r2SCAN+U+rVV10 gives Co<sub>2</sub>(TeO<sub>3</sub>)Cl<sub>2</sub> (P2<sub>1</sub>/m, no. 11) a hole density of states mass of 4.3 m_e, an effective density of valence states at 300 K of 2.2e+20 per cm³ and a distance to the next valence band of its spin of 0.02 eV. r2SCAN gives LaNiAs (P-6m2, no. 187) an interband ε2 (0.5 eV) of 6.4, an interband ε2 (0.75 eV) of 7.3, an interband ε2 (1 eV) of 29, an interband ε2 (1.25 eV) of 20, an interband ε2 (1.5 eV) of 18 and an interband ε2 (2 eV) of 16.